First-principles data

Crystal  Space group  Method  Remark  V/N [A^3/atom]
La3LuCo4Si4  I4mm, no. 107  DFT-PBEsol  doubtful: it relaxed to a cell whose proportions differ from the given one's by over 8%  18
Y2GeSi2  Immm, no. 71  DFT-HSE06  -  21